Computed values

Crystal; Symmetry; Case; Functional; Remark; Result
Hg2 Mg1 Te3; No. 44; Ga substituting for Mg, substitution level 1/5; DFT (r2SCAN); doubtful; ΔE_sub 1.73 eV
Ba₂SiS₄ (barium orthothiosilicate); No. 11; -; DFT (r2SCAN); doubtful; direction-averaged hole mass mh (harmonic mean) 0.788 m_e
Sn3Ge5C2; Imm2; -; hybrid DFT (HSE06); -; density of electronic states g(E) within roughly 0.2 eV on either side of the Fermi level 0.134 states/eV per atom
rhombohedral KNbO3; R3m; -; PBE0@PBE; -; "calculated largest gap near EF 4.842 eV; calculated E_gap (HOMO-LUMO) 4.842 eV"
Al4 Ni3 Ru1; No. 123; (110)-oriented surface, 6.2 Å thick layer; hybrid DFT (HSE06); -; density of electronic states g(E) within roughly 0.2 eV on either side of the Fermi level 0.302 states/eV per atom
ZnMnAsO; P4/nmm; neutral O interstitial, 32-atom cell; DFT (PBEsol); -; "density of electronic states g(E) within roughly 0.4 eV on either side of the Fermi level 0.392 states/eV per atom; spin polarisation of the electronic states near the Fermi level -1.07 %; maximum local spin moment 3.600 μ_B"
Ag1 Au1 Bi1 In1 Sn1; No. 156; -; AM05; doubtful: it includes the strain energy of another functional's geometry; mixing energy relative to SnAu₂InBi and SnAg₂InBi in the P3m1 structure 84.36 meV/atom
NbS₂ (niobium(IV) sulfide); No. 63; -; DFT (LDA); -; density of electronic states g(E) within roughly 0.4 eV on either side of the Fermi level 0.724 states/eV per atom